a-SiO2 slab with 4.1 surface OH per nm², bis(ethylbenzene)molybdenum adsorbed on a full inhibitor layer of butylphosphonic acid (bound by BuPO3H2 + OH* → PC4H10O3* + H2O; 3.4 per nm²), less one molecule per cell,, A = 1.45 nm² per cell by transition-state theory on rev-vdW-DF2//r²SCAN+rVV10 (remark: not checked against measurements; a better pose may have been missed; one patch of a glass that a learned potential made; the slab has a lower form; with estimated vibrations) -> Arrhenius parameter E_a of molecular desorption at 250 °C 0.72 eV, 150 °C rate constant for desorption as the intact molecule, as log10(k/s⁻¹) 9.8, 250 °C rate constant for desorption as the intact molecule, as log10(k/s⁻¹) 11.5, 350 °C rate constant for desorption as the intact molecule, as log10(k/s⁻¹) 12.6